1. BiCo2In2Ni2Sb (space group Pm), superlattice period 1 + 1: DFT (PBEsol) volume 17.1 Å^3/atom